* carbon (C) (space group #227), Al substitutional, charge +1, 2 unpaired electrons: r²SCAN (remark: rough, as its spin state depends on the k-points; sensitive to a small gap between the defect's levels) Al–C stretching force constant for the nearest C atom 29.4 eV/Å², Al–C stretching force constant for the 2nd to 4th nearest C atoms 18.1 eV/Å²